1. NaBiHf2O6 (space group C2/m), Lu substituting for Hf, 1 in 6: r2SCAN meta-GGA computed widest DOS gap near the Fermi level E_F 2.975 eV, computed energy gap between occupied and unoccupied states 0.376 eV